Computed values

Task: estimate the HSE03 result for a (001)-oriented surface of ordered Zr₀.₆Ti₀.₄N [I4/mmm] (11.1 Å film) (remark: doubtful).
Answer: density of electronic states g(E) within roughly 0.2 eV on either side of the Fermi level 0.385 states/eV per atom